Calculated properties

r²SCAN+rVV10 run on clean Si0.75Ge0.25(001)-2×1, strained to the lattice of Si (−1.0%), reaction AsH3(g) → AsH2* + H* (dissociative adsorption; AsH2 goes to the Si atom and H to the Ge atom) at the two atoms of one dimer (bare Si and bare Ge), 2.36 nm² cell (remark: one random arrangement of the alloy) finished: R(As-Si) in the transition-state geometry, new bond = 2.39 Å, R(H-Ge) in the transition-state geometry, new bond = 2.05 Å, R(As-H) in the transition-state geometry, bond broken = 1.68 Å, lower bound on the imaginary frequency of the transition state = 855 cm-1